Computed values

crystal; space group; functional; remark; energy of mixing from ScAg and ScCu in the Pm-3m structure [meV/atom]
AgCuSc2; #123; DFT (LDA); doubtful: the cell and its end members may not have kept one structure; 27.77
AgCu3Sc4; #229; DFT-r2SCAN; doubtful: it includes the strain energy of another functional's geometry; 21.27